Calculated properties

According to GGA-PBEsol, the NiTeSe(11-20) surface in P3m1 (7.4 Å film) has a mean distance to the nearest neighbour of 2.366 Å, a distance between the film's outermost nuclei of 5.834 Å and a shortest distance between two atoms of 2.294 Å.
According to GGA-PBE, the Cd2AsCl(11-20) surface in P3m1 (4.5 Å film) has a mean distance to the nearest neighbour of 2.555 Å, a distance between the film's outermost nuclei of 3.340 Å and a shortest distance between two atoms of 2.528 Å.
At the DFT-LDA level, the ordered Mg0.5Hg0.5S(11-20) surface in R3m (6.1 Å film) shows a mean distance to the nearest neighbour of 2.398 Å, a distance between the film's outermost nuclei of 4.477 Å and a shortest distance between two atoms of 2.361 Å.
At the GGA-PBEsol level, the AgCuNiSn(110) surface in F-43m (4.4 Å film) shows a mean distance to the nearest neighbour of 2.575 Å, a distance between the film's outermost nuclei of 2.792 Å and a shortest distance between two atoms of 2.540 Å.
According to PBE+D3(BJ), a 2D slab of ordered Sn0.5Ge0.5S2 in P2/m (1 layer) has a mean distance to the nearest neighbour of 2.461 Å, a height between the outermost atoms of 2.919 Å, a lattice constant a of 3.538 Å and a lattice constant b of 6.144 Å.
At the PBE+D3(BJ) level, a 2D slab of ordered InTe0.5Se0.25S0.25 in Pm (2 layers) shows a mean distance to the nearest neighbour of 2.703 Å, a height between the outermost atoms of 13.97 Å and a mean spacing of the layers of 8.438 Å.
According to GGA-PBEsol, BaGeO3 in P6_3/mmc (remark: doubtful) has a mean distance to the nearest neighbour of 2.113 Å.
According to GGA-PBEsol, the CuP2(001) surface in P2_1/c (10.3 Å film) has a mean distance to the nearest neighbour of 2.210 Å, a distance between the film's outermost nuclei of 9.187 Å and a shortest distance between two atoms of 2.166 Å.
At the GGA-PBE level, the (11-20) surface of Rb4IrAuC4 in P-3m1 (11.0 Å film) shows a mean distance to the nearest neighbour of 2.114 Å, a distance between the film's outermost nuclei of 8.553 Å and a shortest distance between two atoms of 1.277 Å.
According to r²SCAN, the Nb2C(100) surface in Pnma (10.9 Å film) has a mean distance to the nearest neighbour of 2.146 Å, a distance between the film's outermost nuclei of 9.544 Å and a shortest distance between two atoms of 2.089 Å.
At the GGA-PBEsol level, the RhCuAl4(100) surface in I422 (6.0 Å film) shows a mean distance to the nearest neighbour of 2.462 Å, a distance between the film's outermost nuclei of 4.712 Å and a shortest distance between two atoms of 2.437 Å.
According to r²SCAN, the ordered Ga0.5Al0.5As0.5P0.5(010) surface in Cm (5.9 Å film) has a mean distance to the nearest neighbour of 2.363 Å, a distance between the film's outermost nuclei of 4.481 Å and a shortest distance between two atoms of 2.314 Å.